DFT results

MgFe₂As₂ (P4̄m2, #115) by r2SCAN meta-GGA → ΔH_f -0.23 eV per atom
Ta3W2 (I4/mmm) by r2SCAN meta-GGA → ΔH_f -0.09 eV per atom
K4ZnP2 (R-3m) by HSEsol → ΔH_f -0.43 eV per atom
Ra₂Cu₃O₄Br₂ (I4/mmm, #139) by rev-vdW-DF2 → ΔH_f -1.48 eV per atom
K₄Zn₃Sb₃ (R3m, #160) by r2SCAN+rVV10 → ΔH_f -0.43 eV per atom
In(OH)F₂ (Cc, #9) by r2SCAN+rVV10 → ΔH_f -2.19 eV per atom
CuMn2S4 (Fd-3m) by r2SCAN meta-GGA → ΔH_f -0.79 eV per atom
Ta₂OsB₂ (Cmmm, #65) by DFT (PBE) → ΔH_f -0.64 eV per atom
rubidium nickel tribromide (P6₃/mmc, #194) by r2SCAN meta-GGA → ΔH_f -1.24 eV per atom
2H-LiNbSe₂ by r2SCAN meta-GGA → ΔH_f -1.24 eV per atom
CuSc₂InS₄ (Cmcm, #63) by r2SCAN+rVV10 → ΔH_f -1.49 eV per atom
SrIr₂Pt₂Si₄ (P4₂mc, #105) by r2SCAN meta-GGA → ΔH_f -0.70 eV per atom
GdInBi (Cmcm, #63) by r2SCAN meta-GGA → ΔH_f -0.66 eV per atom
CsLi₅Se₃ (P4/nmm, #129) by DFT (PBE) → ΔH_f -1.23 eV per atom
Fe₂OsSi (F4̄3m, #216) by r2SCAN meta-GGA → ΔH_f -0.20 eV per atom
ZrSeS₂ (Pm, #6) by r2SCAN+rVV10 → ΔH_f -1.38 eV per atom